Simulation summary

Crystal & Symmetry & Method & Result \\
\hline
MoAl & Fd-3m & r2SCAN & mean net atomic charge of Mo from Bader analysis -1.01 e; mean net atomic charge of Al from Bader analysis 1.01 e \\
Ca5RhAg4 & P4/mmm & r2SCAN & mean net atomic charge of Ca from Bader analysis 1.32 e; mean net atomic charge of Rh from Bader analysis -1.60 e; mean net atomic charge of Ag from Bader analysis -1.25 e \\
C12H14CuN4O5 & C2 & r2SCAN+rVV10 & mean net atomic charge of Cu from Bader analysis 1.19 e; mean net atomic charge of C from Bader analysis 0.54 e; mean net atomic charge of O from Bader analysis -1.25 e; mean net atomic charge of N from Bader analysis -1.34 e; mean net atomic charge of H from Bader analysis 0.28 e \\
LaYAg2 & P4/mmm & r2SCAN & mean net atomic charge of La from Bader analysis 1.31 e; mean net atomic charge of Y from Bader analysis 1.58 e; mean net atomic charge of Ag from Bader analysis -1.45 e \\
MgPd8Sb2 & Immm & r2SCAN & mean net atomic charge of Mg from Bader analysis 1.61 e; mean net atomic charge of Pd from Bader analysis -0.36 e; mean net atomic charge of Sb from Bader analysis 0.64 e \\
Pd12Au3Ge & P4/mmm & r2SCAN & mean net atomic charge of Pd from Bader analysis 0.00 e; mean net atomic charge of Au from Bader analysis -0.16 e; mean net atomic charge of Ge from Bader analysis 0.53 e \\
Ba2Cu6As5 & I4/mmm & r2SCAN & mean net atomic charge of Ba from Bader analysis 1.33 e; mean net atomic charge of Cu from Bader analysis 0.21 e; mean net atomic charge of As from Bader analysis -0.78 e \\
BaSr2Pt9 & R-3m & r2SCAN & mean net atomic charge of Ba from Bader analysis 1.33 e; mean net atomic charge of Sr from Bader analysis 1.40 e; mean net atomic charge of Pt from Bader analysis -0.46 e \\